Calculated properties

According to DFT-r2SCAN, HfCu8In3 in R3m has a mean atoms-in-molecules (AIM) charge on Hf of 1.58 e, a mean atoms-in-molecules (AIM) charge on Cu of -0.29 e and a mean atoms-in-molecules (AIM) charge on In of 0.25 e.
According to DFT-r2SCAN, HfRe$_2$ in P6$_3$/mmc, no. 194 has a mean atoms-in-molecules (AIM) charge on Hf of 1.68 e and a mean atoms-in-molecules (AIM) charge on Re of -0.84 e.
At the r2SCAN+rVV10 level, CsLuFeS3 in Cmcm shows a mean atoms-in-molecules (AIM) charge on Cs of 0.82 e, a mean atoms-in-molecules (AIM) charge on Lu of 1.95 e, a mean atoms-in-molecules (AIM) charge on Fe of 0.97 e and a mean atoms-in-molecules (AIM) charge on S of -1.25 e.
According to DFT-r2SCAN, Y$_2$RhIr$_3$Ga$_4$ in P-4m2, no. 115 has a mean atoms-in-molecules (AIM) charge on Y of 1.87 e, a mean atoms-in-molecules (AIM) charge on Rh of -0.81 e, a mean atoms-in-molecules (AIM) charge on Ir of -1.52 e and a mean atoms-in-molecules (AIM) charge on Ga of 0.41 e.
According to r2SCAN+rVV10, C$_{20}$H$_{20}$N$_2$O$_8$ in P-1, no. 2 has a mean atoms-in-molecules (AIM) charge on C of 0.43 e, a mean atoms-in-molecules (AIM) charge on H of 0.21 e, a mean atoms-in-molecules (AIM) charge on O of -1.25 e and a mean atoms-in-molecules (AIM) charge on N of -1.40 e.
At the r2SCAN+rVV10 level, SrCdSn$_2$Cl$_8$ in P-1, no. 2 shows a mean atoms-in-molecules (AIM) charge on Sr of 1.65 e, a mean atoms-in-molecules (AIM) charge on Cd of 1.25 e, a mean atoms-in-molecules (AIM) charge on Sn of 1.36 e and a mean atoms-in-molecules (AIM) charge on Cl of -0.70 e.
At the r2SCAN+rVV10 level, LuInBr$_6$ in C2, no. 5 shows a mean atoms-in-molecules (AIM) charge on Lu of 2.04 e, a mean atoms-in-molecules (AIM) charge on In of 1.53 e and a mean atoms-in-molecules (AIM) charge on Br of -0.60 e.
According to r2SCAN+rVV10, Hg$_2$NbBr$_5$ in I4mm, no. 107 has a mean atoms-in-molecules (AIM) charge on Hg of 0.20 e, a mean atoms-in-molecules (AIM) charge on Nb of 1.96 e and a mean atoms-in-molecules (AIM) charge on Br of -0.47 e.